Formula  Space group  Case  Theory  Result
trigonal HgCdSe2  P3m1, No. 156  pressure: 3 GPa  rev-vdW-DF2  lowest ω_opt(Γ) (< 0 if imaginary) 13.95 cm⁻¹
CsInSeTe  Pmm2  on the lattice of CsBiSeTe  DFT-PBE  average nearest-neighbor distance 3.034 Å; average In-site bond length (4 nearest neighbors) 2.859 Å